Simulation summary

Q: What does HSE06 on r2SCAN+rVV10 geometries give for a CuInP₂Se₆ monolayer with the CuInP₂S₆ prototype structure (Pup state at a biaxial strain of +1%, relaxed from a polar geometry) (remark: not checked against measurements)?
A: The 2D polarization Pz (+z upward, normal to the layers) is 3.31 pC/m and the electrostatic potential difference (top vacuum minus bottom vacuum) is 0.374 V.